Q: What does r2SCAN+D3(BJ) give for a neutral P vacancy (site 1 of 2) in Sr4P2ClBr in P2/m (32-atom cell, from the pure elements)?
A: The ΔEf is 4.33 eV.

Q: What does r2SCAN+rVV10 give for a neutral Tl vacancy in rhombohedral TlGaF6 in R-3 (32-atom cell, from the pure elements)?
A: The ΔEf is 12.23 eV.

Q: What does HSE06 give for a neutral Ni vacancy (site 1 of 4) in tetragonal Ti2MoNi9 in P4/mmm (48-atom cell, from the pure elements) (remark: doubtful: it includes the strain energy of another functional's geometry)?
A: The ΔEf is 1.15 eV.

Task: estimate the HSE06 result for a neutral Sb vacancy (site 3 of 3) in monoclinic GaAl5As3Sb3 in Cm (24-atom cell, from the pure elements) (remark: doubtful: it includes the strain energy of another functional's geometry).
Answer: ΔEf 3.56 eV

Q: What does PBEsol give for neutral O in an interstitial position in triclinic Nb8AsP7 in P1 (32-atom cell, from the pure elements)?
A: The ΔEf is -1.33 eV.

Q: What does MACE-MPA-0 (machine-learned potential) give for a neutral Nb-on-Al antisite defect in rhombohedral Ti3Nb2Al2C3 in R-3m (40-atom cell, from the pure elements)?
A: The ΔEf is 1.32 eV.

Q: What does PET-OMAD-S (machine-learned potential) give for a neutral S vacancy (site 2 of 3) in a sheet of Pt4S3Se5 (36-atom cell, from the pure elements)?
A: The ΔEf is 2.05 eV.

Task: estimate the PET-OMat-S (machine-learned potential) result for neutral N in an interstitial position in tetragonal Ba2Zn4InGe3 in P-4m2 (30-atom cell, from the pure elements).
Answer: ΔEf 0.82 eV